* low quartz (silicon(IV) oxide), boron–arsenic complex (B_Si–As_Si), charge +1, spin 1/2, about C1 symmetry, nucleus: B with 4 O at 1.38 to 1.51 Å, part of the defect, 1.49 Å from the atom with the most spin: HSE06 hybrid DFT (remark: HSE06, which gave the structure, may spread the hole too far; in a test radical the isotropic part was over 25% off the all-electron value) A(¹¹B) principal value (smallest in magnitude) -17.0 MHz, middle ¹¹B hyperfine tensor eigenvalue (ordered by magnitude) -18.8 MHz, principal ¹¹B hyperfine coupling constant with the largest absolute value -25.6 MHz, part of the ¹¹B hyperfine constant a_iso due to core-electron spin polarization 1.89 MHz
* RP Sr5Ti4O13, (001) film at -1% biaxial strain, space group Ccce: r2SCAN+rVV10 (remark: not checked against measurements) strain energy with respect to the stress-free structure 55.7 meV per formula unit, mean biaxial stress (negative if compressive) -3.3 GPa
* Ti(OiPr)4 adsorbed on bare TiN(100), molecularly adsorbed at 0.56 per nm²: rev-vdW-DF2 shortest bond length between an Ti atom of the adsorbate and an N atom of the surface 1.92 Å
* H interstitial near the amorphous HfO2/amorphous InGaZnO4 interface, a-HfO2, 0.3 Å from interface 1, 1 O (q = +1) or 1 In + 1 Zn (q = -1) neighbors, E_F at a-InGaZnO4 VBM, chemical potential from the H2 molecule: HSE06 hybrid DFT (remark: one site in one model; its depth differs with its charge; not checked against measurements) defect formation energy in charge state -1 3.87 eV
* Mo-for-Ir substitution in amorphous Ir45Ta55, site-averaged: PBEsol on r2SCAN geometries (remark: the same calculation in r2SCAN missed its lab check; a learned potential made the glass; some hops end in hardly any well; only 2 sites gave a value; sites were chosen for an easy hop of the host's atom) vacancy-assisted diffusion activation energy measured from the Ir self-diffusion value (difference of migration barriers, less the binding to the vacancy) -0.16 eV
* the Al vacancy on fcc Al(331), ideal cut: r2SCAN meta-GGA (remark: not checked against measurements) E_f (relative to bulk) 0.20 eV
* wurtzite-structure Al0.75Sc0.25N containing 8.33 at.% zinc and 8.33 at.% silicon relative to total cations, zero pressure, single Al28Sc12Si4Zn4N48 SQS realization, uniform (no nucleation or domain walls) switching through the layered hexagonal structure: DFT (PBEsol) (remark: the same calculation in r2SCAN+rVV10 missed its lab check; real films switch at far lower fields) theoretical intrinsic coercivity from the steepest slope of the polarization-reversal path, forward 15.4 MV/cm, intrinsic coercive field from the maximum slope of the switching path, backward 15.4 MV/cm
* clean (0001) surface of ruthenium, reaction [C2H5O]* + Hf(MeCp)2Me(OMe) → Me* + [C2H5O]Hf(MeCp)2(OMe) (Hf(MeCp)2Me(OMe) = methoxo(methyl)bis(methylcyclopentadienyl)hafnium) at a full inhibitor layer of ethanol (bound by EtOH → C2H5O* + ½ H2; 5.7 per nm²), 1.57 nm² periodic slab, gas held at 10 Pa: transition-state theory on r2SCAN+rVV10 (remark: not checked against measurements; an unconfirmed saddle; with estimated vibrations) log10 of the prefactor of the reaction from the adsorbed state in s⁻¹ at 250 °C 10.5, log10 of the rate constant from the adsorbed state in s⁻¹ at 250 °C -5.9
* Si(111) covered by 1 ML F (one per top Si atom), etch step (*Si)3Si• + IF5(g) → (*Si)3SiF + IF4(g) (the dangling bond taking F from IF5), surface unit cell of 1.15 nm²: transition-state theory on HSE06-D3(BJ)//r2SCAN+rVV10 (remark: this method missed its lab check on barriers; semilocal DFT tends to lower or remove radicals' barriers) log10 of the rate per vacant site in s⁻¹ for barrier crossing from the gas phase, 1 Torr and 25 °C 3.5, log10 of the rate per vacant site in s⁻¹ for barrier crossing from the gas phase, 1 Torr and 250 °C 2.9, log10 of the rate per vacant site in s⁻¹ for barrier crossing from the gas phase, 1 Torr and 600 °C 2.7, log10 of the rate constant (s⁻¹) from the adsorbed state at 25 °C 9.1, log10 of the rate constant (s⁻¹) from the adsorbed state at 250 °C 10.7, log10 of the rate constant (s⁻¹) from the adsorbed state at 600 °C 11.6
* amorphous InGaZnO4 of low density (5.53 g/cm³), O atom (bonded to 1 In and 2 Ga; 2.81 Å from the defect) at interstitial H (charge -1; as a hydroxyl; nearest metals Ga at 2.2 Å, Zn at 2.4 Å, In at 2.7 Å, Ga at 2.8 Å and Zn at 2.9 Å): HSE06 on r2SCAN geometries (remark: such values missed their lab check; a learned potential made the glass; metals trap two of the electrons, and in HSE06 such forms are almost never as stable as charge +1; includes a lasting rearrangement of the glass) nuclear quadrupole coupling constant C_Q of ¹⁷O 5.76 MHz
* clean (110) surface of tungsten, reaction AcOH → C2H3O2* + H* (by C-H scission; AcOH = acetic acid), 1.13 nm² surface unit cell: r2SCAN+rVV10 q_B(reacting C, TS) from Bader charge analysis -0.13 e, q_B(reacting H, TS) from Bader charge analysis -0.18 e
* Co(CO)3(ads) on CoSi2(111) with Si termination and a precoverage of 16.1 Si/nm², 1.12 nm² surface supercell: optB88-vdW//rev-vdW-DF2 (remark: the same calculation in rev-vdW-DF2 missed its lab check on clean surfaces) formation energy relative to Co(s), CH4(g), H2O(g) and H2(g) 4.88 eV